Calculated properties

We ran r²SCAN on Pt$_{7}$Ni [No. 225] and found that its maximum atomic magnetic moment μ$_{max}$ is 1.15 μB, its saturation magnetization is 0.00 T, its absolute spin polarisation at the Fermi level is 0.00 % and its energy of the lowest non-ferromagnetic order relative to the ferromagnetic state is -29 meV per magnetic atom.
We ran B3LYP on GaAl2P3 [Cc] and found that its ΔE$_{f}$ is -0.82 eV/atom.